Calculated properties

DD-r2SCAN run on low quartz (silicon(IV) oxide), C_O–N_O pair, in its lowest form at each charge (remark: depends on the cell's size; not checked against measurements) finished: pressure coefficient of the transition level's height above the valence band (+1/0) = 53 meV/GPa, pressure coefficient of the transition level's depth below the conduction band (+1/0) = 76 meV/GPa
HSE06 run on alpha-quartz germanium(IV) oxide (No. 152), Hf_Ge–V_Ge pair, in its lowest form at each charge (remark: depends on the cell's size; not checked against measurements) finished: pressure coefficient of the transition level's height above the valence band (0/-1) = 136 meV/GPa, pressure coefficient of the transition level's depth below the conduction band (0/-1) = -80 meV/GPa
HSE06 run on rhombohedral lanthanum aluminium oxide, Ca_La–H_i pair, in its lowest form at each charge (remark: rough, as the host's stress is far from linear; the pair may not be bound; not checked against measurements) finished: pressure coefficient of the transition level's height above the valence band (0/-2) = 12 meV/GPa, pressure coefficient of the transition level's depth below the conduction band (0/-2) = -21 meV/GPa